Simulation summary

manganese nickel fluoride MnNiF$_{4}$ in Cmmm | DFT (PBE) | average volume per atom: 12.4 Å³ per atom
RbPbI2Br in Pmmm, at 2 GPa | hybrid DFT (HSE06) | calculated minimum vertical band gap: 2.571 eV
MgFeO2 in Pmmm, +1% biaxial strain in the (001) plane, other dimensions held | DFT (r2SCAN) | largest atomic spin magnetic moment: 3.531 Bohr magnetons
hafnium zirconium sulfide HfZr$_{2}$S$_{6}$, two-dimensional structure, +0.75% in-plane uniaxial strain perpendicular to the shortest lattice vector | GLLB-SC | calculated E$_{g}$: 2.27 eV
InGa3Se3S in P3m1, at 1 GPa | LDA+SOC | harmonic mean of the directional hole effective masses: 0.191 m_e
CsRb in P4/mmm | optB86b-vdW | average volume per atom: 93.8 Å³ per atom
intermetallic Au$_{3}$CuSn$_{4}$ in P2/m, under biaxial strain of -1.6% in the (010) plane | DFT (r2SCAN) | DOS near E$_{F}$ (about ±0.2 eV): 0.314 states/eV per atom | energy difference ΔE with respect to the unstrained lattice: 4.516 meV/atom | avg. in-plane stress (+ = tension): -2.080 GPa
InBiSe$_{2}$Te in R3m | PBE+D3(BJ) | enthalpy of formation: -0.35 eV/atom
Mo$_{2}$W$_{2}$S$_{7}$Se, two-dimensional structure, under an in-plane biaxial strain of +0.5% | DFT (PBEsol) (remark: doubtful) | CBM depth below vacuum: 4.08 eV
intermetallic YNb in R$\bar{3}$m | LAK | DOS near E$_{F}$ (about ±0.2 eV): 1.166 states/eV per atom | ⟨v$_{F}$⟩: 4.390 10⁵ m/s | energy relative to the Cm phase: 202.1 meV/atom
TiMg$_{2}$GeO$_{6}$ in R3, at 10 GPa | PET-OMat-S (machine-learned potential) | average volume per atom: 9.8 Å³ per atom
ScTaO4 in P-4m2, at 4.5 GPa | DFT (LDA) | average volume per atom: 9.9 Å³ per atom
CaPbSb$_{4}$O$_{12}$ in P$\bar{3}$1m | MACE-MPA-0 (machine-learned potential) (remark: without LO-TO splitting) | highest phonon wavenumber at q = 0 (without LO–TO splitting): 643 cm-1
γ-Ge3N4 in Fd-3m, +3% uniaxial strain along [001] | PET-OMAD-S (machine-learned potential) | average volume per atom: 10.1 Å³ per atom
Sn$_{2}$S$_{3}$Se, two-dimensional structure, ε$_{xx}$ = +6%, other strain components zero, x ∥ shortest lattice vector | DFT (r2SCAN) | CBM depth below vacuum: 5.53 eV
ZnMgSbI in P3m1 | SevenNet-0 (machine-learned potential) (remark: doubtful: it relaxed to a cell whose proportions differ from the given one's by over 8%) | lowest optical phonon frequency at Γ (imaginary shown as negative): 28.03 cm-1